Simulation summary

DFT (LDA) run on RuCoNi2 in Cc, monoclinic, +2.4% axial strain in the [100] direction finished: density of states within about 0.2 eV of the Fermi level = 1.589 states/eV per atom, spin polarisation near the Fermi level = -28.21 %, largest spin moment on one atom = 1.470 μB
DFT (LDA) run on Mg2STe in P3m1, trigonal finished: lowest optical phonon at the zone centre (negative if imaginary) = 60.30 cm⁻¹, mean electronic relative permittivity = 5.080